| formula | symmetry | theory | remark | energy per atom referenced to the I4mm structure [meV per atom] |
|---|---|---|---|---|
| AuSnBi | F-43m | PET-OMat-S (machine-learned potential) | doubtful: it includes the strain energy of another functional's geometry | -80.74 |